First-principles data

- GaP, (V_Ga–O_P) defect complex, charge 0, C3v symmetry, local vibrational mode: the highest of 2, 2-fold degenerate: r²SCAN mode frequency (harmonic) 444 1/cm, harmonic wavenumber for a supercell of 64 lattice sites with single-k-point sampling 445 1/cm, ω_harm (¹⁶O→¹⁸O at defect O) 423 1/cm
- zinc-blende GaAs (F-43m), Be on Ga's site next to Si on Ga's site, charge 0, Cs symmetry, local vibrational mode: the 2nd highest of 6: r²SCAN mode frequency (harmonic) 469 1/cm, harmonic wavenumber for a supercell of 64 lattice sites with single-k-point sampling 467 1/cm
- bare Mo(110) surface, band of the umbrella of CH3 bonded to Si (one mode per cell) at the reacting site after the step SiMe3(NMe2) → SiMe3* + NMe2*, 1.1 nm² surface cell: r2SCAN+rVV10 (remark: such values missed their lab check in r2SCAN+rVV10; the product may have lower forms) harmonic normal-mode frequency 1232 1/cm, harmonic vibrational frequency upon H-to-D isotopic substitution 964 1/cm
- low-cristobalite SiO₂(101) (single-silanol coverage: 4.9 nm⁻²), band of the O-H stretch of hydrogen-bonded OH bonded to Si (one mode per cell) at the reacting site after the step O-H* + Hf(NEt2)4 → O-Hf(NEt2)3* + HNEt2, 1.6 nm² surface cell: rev-vdW-DF2 (remark: such values missed their lab check in r2SCAN+rVV10; the product may have lower forms) harmonic normal-mode frequency 2482 1/cm
- zinc-blende ZnS(110), with one H2S for each top Zn, a third of them split into SH and H, band of the scissor of SH2 bonded to Zn (the higher in wavenumber of 2 such; one mode per cell) at the reacting site after the step S-H* + SiMe3(NMe2) → S-SiMe3* + HNMe2, 1.2 nm² cell: r2SCAN+rVV10 (remark: the product may have lower forms) harmonic normal-mode frequency 1176 1/cm, harmonic vibrational frequency upon H-to-D isotopic substitution 840 1/cm
- 4H-SiC(0001):OH (1 OH per top Si), band of the bend of OH bonded to Si (the higher in wavenumber of 2 such; one mode per cell) at the reacting site before the step O-H* + HfCl4 → O-HfCl3* + HCl, 1.0 nm² surface cell: GGA-PBEsol (remark: an idealized termination) harmonic normal-mode frequency 1056 1/cm
- Ge, (Fᵢ–B_Ge) defect complex, at the measured lattice, charge 0, Cs symmetry, local vibrational mode: the highest of 4, mainly a stretch of F-B: HSE harmonic wavenumber for a supercell of 64 lattice sites with single-k-point sampling 742 1/cm
- bare Au(111) surface, band of the antisymmetric C-H stretch of CH3 bonded to Si (6 modes per cell) at the reacting site after the step SiMe3(NMe2) → SiMe3* + NMe2*, 1.2 nm² surface cell: rev-vdW-DF2 (remark: such values missed their lab check in r2SCAN+rVV10; the real surface's full reconstruction is left out; the product may have lower forms) intensity-weighted average harmonic wavenumber 2997 1/cm
- β-phase Si₃N₄ (0001) surface with areal densities of 6.0 NH₂/nm² and 6.0 NH/nm², band of the symmetric N-H stretch of weakly hydrogen-bonded NH2 bonded to Hf and Si (one mode per cell) at the reacting site after the step N-H* + Hf(NMe2)4 → N-Hf(NMe2)3* + HNMe2, 1.5 nm² surface cell: rev-vdW-DF2 (remark: such values missed their lab check in r2SCAN+rVV10; the product may have lower forms) harmonic normal-mode frequency 3338 1/cm
- bare buckled-dimer Si(100)-p(2×2) surface, band of the antisymmetric Si-C stretch of CH3 bonded to Si (mixed with the rock of CH3 bonded to Si; the higher in wavenumber of 2 such; one mode per cell) at the reacting site after the step SiMe3Cl → SiMe3* + Cl*, 1.2 nm² surface cell: GGA-PBEsol (remark: the product may have lower forms) harmonic normal-mode frequency 725 1/cm
- bare Pt(111) surface, band of the Pt-O stretch of O bonded to Mo and Pt (mixed with the skeletal bend at Mo bonded to Cl, two O and three Pt; one mode per cell) at the reacting site after the step MoO2Cl2 → MoO2Cl* + Cl*, 1.1 nm² surface cell: r2SCAN+rVV10 (remark: such values missed their lab check in r2SCAN+rVV10; the product may have lower forms) harmonic normal-mode frequency 366 1/cm
- bare InAs(110) surface with no adsorbates, band of the rock of CH3 bonded to N (the lower in wavenumber of 2 such; 3 modes per cell) at the reacting site after the step SiMe3(NMe2) → SiMe3* + NMe2*, 1.6 nm² surface cell: r2SCAN+rVV10 (remark: the product may have lower forms) intensity-weighted average harmonic wavenumber 1115 1/cm, harmonic vibrational frequency upon H-to-D isotopic substitution 887 1/cm